MgTiAgAu in F-43m | r2SCAN | Ti 3d partial density of states at the Fermi level per eV per Ti atom 1.60 | Ag 4d partial density of states at the Fermi level per eV per Ag atom 0.079 | Au 5d partial density of states at the Fermi level per eV per Au atom 0.092
Rb3K2PuO6 in C2/m | r2SCAN+U | magnitude of the Pu spin magnetic moment with spin-orbit coupling 1.19 μ_B | total spin magnetic moment with spin-orbit coupling 0.97 μB per formula unit
Pd9In2Sb in P4/mmm | r2SCAN | Bader partial charge averaged over Pd sites -0.26 e | Bader partial charge averaged over In sites 0.84 e | Bader partial charge averaged over Sb sites 0.70 e
AgBi5Se8 in F-43m | r2SCAN+rVV10 | energy separation ΔE to the next valence band 0.06 eV
LiAgPuF6 in P-31c | r2SCAN | Li–F nearest-neighbor distance 2.04 angstrom | Pu–F nearest-neighbor distance 2.17 angstrom | Ag–F nearest-neighbor distance 2.44 angstrom
VMn2Fe in F-43m | r2SCAN | V 3d partial density of states at the Fermi level per eV per V atom 0.54 | Mn 3d partial density of states at the Fermi level per eV per Mn atom 0.82 | Fe 3d partial density of states at the Fermi level per eV per Fe atom 1.07
La2MnPt3Si4 in P-4m2 | r2SCAN | density of states at the Fermi level 0.38 per eV per atom
RhPtZn in Cm | r2SCAN | V/N 14.2 Å3/atom
TaV5Ga6 in P2/m | r2SCAN | Ta 5d partial density of states at the Fermi level per eV per Ta atom 0.44 | V 3d partial density of states at the Fermi level per eV per V atom 0.82 | Ga 4s partial density of states at the Fermi level per eV per Ga atom 0.028 | Ga 4p partial density of states at the Fermi level per eV per Ga atom 0.13
Ag3V4S8 in Cm | r2SCAN | elastic constant C46 2.1 GPa
Na2MoF6 in P42/mnm | r2SCAN+U | Vzz(Na) 0.65 ×10²¹ V/m² | quadrupole asymmetry parameter for sodium 0.70 | magnitude of e²qQ/h at the Na site 1.63 MHz | highest Na NQR frequency 0.878 MHz | Vzz(Mo) -15.9 ×10²¹ V/m² | quadrupole asymmetry parameter for molybdenum 0.02
CaPt2AuO6 in Cmmm | r2SCAN | intensity reflection coefficient at 450 nm 29 % | intensity reflection coefficient at 550 nm 25 % | intensity reflection coefficient at 633 nm 25 % | intensity reflection coefficient at 650 nm 24 %